With r2SCAN, we obtain for a Zn atom (neighbours O at 1.83, 1.88 and 1.90 Å; nearest metal Zn at 2.90 Å; 2.32 Å from the defect) at an O vacancy (charge +2; the missing O was bonded to 4 Zn; nearest metals Zn at 1.9 Å, Zn at 2.0 Å, Zn at 2.3 Å, Zn at 2.4 Å and Ga at 2.9 Å) in Ga-Zn-O in the amorphous phase (Ga:Zn at. ratio 1:5) (remark: not checked against measurements; a learned potential made the glass; without the cell's charged background, about 0.2 eV higher per unit of positive charge; with the core hole its sign may differ) an initial-state Zn 1s core-level binding energy shift relative to the Zn average in the defect-free film of 1.12 eV and an initial-state Zn 1s core-level binding energy shift relative to the same atom in the defect-free structure of 1.32 eV.
Calculations on W(CH3)5Cl + HCl → W(CH3)4Cl2 + CH4 (gas-phase protonolysis) with ωB97X-D3(BJ) yield a length of the new tungsten–chlorine bond in the first reaction product of 2.30 Å, a Mayer bond order (MBO) of the newly formed W–Cl bond in the first product of 1.09, a net atomic charge of W in the first product by Hirshfeld partitioning of 0.61 e, a H-C distance (new bond, second product) of 1.10 Å and a MBO of the newly formed H–C bond in product 2 of 1.00.